bulk AlB2-type ZrB2, mechanically free by r2SCAN+rVV10 (remark: not checked against measurements) -> lattice constant a 3.165 Å, lattice constant c 3.546 Å
a free-standing (-111) film of 6 cation layers cut from monoclinic (P21/c) Hf0.5Zr0.5O2, Hf and Zr in alternate planes, 2×1 cell, bare by r2SCAN+rVV10 (remark: not checked against measurements) -> mean cation Bader charge in cation layer 1 (counted from the surface, mean of both faces) 2.63 e, mean cation Bader charge in cation layer 2 (counted from the surface, mean of both faces) 2.67 e, mean cation Bader charge in cation layer 3 (counted from the surface, mean of both faces) 2.67 e
pristine W(110), reaction HfCl4 → HfCl3* + Cl* at a full inhibitor layer of 1-hexyne (bound by BuCCH → C6H9* + ½ H2; 5.4 per nm²), less one molecule per cell,, 1.48 nm² surface unit cell, gas-phase pressure of 10 Pa by transition-state theory on optB88-vdW//r2SCAN+rVV10 (remark: not checked against measurements; from a constrained structure, not a true saddle; other bonds change too; the product can fall back, so it assumes a further step that takes 1 s; the top may be a constrained point on the way into the layer; with estimated vibrations) -> log10 of the net rate per site in s⁻¹, ignoring competing reactions (150 °C) -14.4, log10 of the net rate per site in s⁻¹, ignoring competing reactions (250 °C) -14.4, log10 of the net rate per site in s⁻¹, ignoring competing reactions (350 °C) -14.3
amorphous Si3N4 with 4.3 NH2 and 4.3 NH per nm², (tert-butylimido)tris(dimethylamido)tantalum adsorbed, 1.16 nm² cell by r2SCAN+rVV10 (remark: crowded by its periodic images; one patch of a glass that a learned potential made; the slab has a lower form) -> shortest distance from the molecule's Ta to the surface's H 3.11 Å, net Bader charge of the adsorbed molecule -0.01 e
wet-etch step in which HCl in water breaks the Ge-O bond of the GeO2 cluster model Ge(OH)2F-OGe(OH)3, 3 additional explicit water molecules, 1 M preassociated etchant, associative pathway by B3LYP-D4/C-PCM (remark: this method missed its lab check) -> Gibbs energy rise at 25 °C (between the two points that set ωB97M-V's barrier) 13.7 kJ/mol
gadolinium-doped wurtzite Al0.83Sc0.17N (16.7% of cation sites), stress-free, single Al32Sc8Gd8N48 special quasirandom structure, collective polarization reversal through the hexagonal-BN-like intermediate by DFT-PBEsol (remark: the same calculation in r2SCAN+rVV10 missed its lab check; real films switch at far lower fields) -> intrinsic coercive field from the path's steepest slope (forward) 16.2 MV/cm, intrinsic coercive field from the path's steepest slope (backward) 18.6 MV/cm
gas-phase EI fragmentation pathway Zn(O2CH)2 + e⁻ → [Zn(O2CH)]⁺ + O2CH + 2e⁻ by B2GP-PLYP-D3(BJ)//ωB97X-D3(BJ) (remark: not checked against measurements) -> thermochemical threshold energy at 0 K 12.90 eV
methyl-functionalized amorphous SiO2 (model of SiOCH) with 2.8 Si-CH3/nm² and 1.4 OH/nm², reaction O-H* + Ru(tmm)(CO)3 → O-Ru(CO)3(tmm·H)* (Ru(tmm)(CO)3 = tricarbonyl(trimethylenemethane)ruthenium) at a full inhibitor layer of methanesulfonic acid (bound by MeSO3H + OH* → CH3SO3* + H2O; 0.7 per nm²), 1.45 nm² surface unit cell, gas-phase pressure of 10 Pa by transition-state theory on r2SCAN+rVV10 (remark: not checked against measurements; one patch of a glass that a learned potential made; the product can fall back, so it assumes a further step that takes 1 s; the slab may have a lower form; with estimated vibrations) -> log10 of the net rate per site in s⁻¹, ignoring competing reactions (150 °C) -26.3, log10 of the net rate per site in s⁻¹, ignoring competing reactions (250 °C) -23.9, log10 of the net rate per site in s⁻¹, ignoring competing reactions (350 °C) -22.3